Computed values

Q: What does GGA-PBEsol give for Ti3AuIn2 intermetallic (P4/mmm)?
A: The ΔHf is -0.29 eV atom⁻¹.

Task: estimate the r²SCAN result for Zn4S2SeTe (P4/mmm).
Answer: ΔHf -0.44 eV atom⁻¹

Q: What does DFT-LDA give for C6H21GaN3P (Cc) (remark: doubtful: it includes the strain energy of another functional's geometry)?
A: The ΔHf is -0.22 eV atom⁻¹.

Q: What does DFT-LDA give for CoGe (cobalt germanide) (F-43m) (remark: doubtful: it includes the strain energy of another functional's geometry)?
A: The ΔHf is 0.50 eV atom⁻¹.

Q: What does DFT-LDA give for ScAgAlSn intermetallic (Pmmm)?
A: The ΔHf is -0.45 eV atom⁻¹.

Q: What does r²SCAN+rVV10 give for YTaPb intermetallic (P4/nmm)?
A: The ΔHf is -0.27 eV atom⁻¹.

Task: estimate the DFT-LDA result for C2N2S3 (Pnma) (remark: doubtful: it includes the strain energy of another functional's geometry).
Answer: ΔHf 0.39 eV atom⁻¹

Task: estimate the LAK result for In4AsSb3 (I-42m).
Answer: ΔHf -0.36 eV atom⁻¹

Task: estimate the PET-MAD-S 1.6 (machine-learned potential) result for GeSi2C2Sn (I-4m2).
Answer: ΔHf 0.41 eV atom⁻¹

Q: What does PET-OMat-S (machine-learned potential) give for Cu4CdHgSn2Se4Te4 (Amm2)?
A: The ΔHf is -0.25 eV atom⁻¹.

Task: estimate the rSCAN result for D022 NbAl3 (I4/mmm) (remark: doubtful: it includes the strain energy of another functional's geometry).
Answer: ΔHf -0.49 eV atom⁻¹

Task: estimate the MS-B86bl result for Ag2GeS3 (Cmc21) (remark: doubtful: it includes the strain energy of another functional's geometry).
Answer: ΔHf -0.14 eV atom⁻¹
Experiment gives it a formation enthalpy of -0.342 eV/atom (298 K, EMF).

Task: estimate the PET-OMat-S (machine-learned potential) result for MnFeSi2 (manganese iron silicide) (Fm-3m).
Answer: ΔHf -0.43 eV atom⁻¹

Task: estimate the HSE result for RbCuSe (rubidium copper selenide) (P6_3/mmc) (remark: doubtful: it includes the strain energy of another functional's geometry).
Answer: ΔHf -0.80 eV atom⁻¹

Task: estimate the HSE result for La2Ag2AlInGa4 (Pmm2).
Answer: ΔHf -0.53 eV atom⁻¹

Q: What does rMS-RPBEl give for Bi2TeSeS (C2/m) (remark: doubtful: it includes the strain energy of another functional's geometry)?
A: The ΔHf is -0.24 eV atom⁻¹.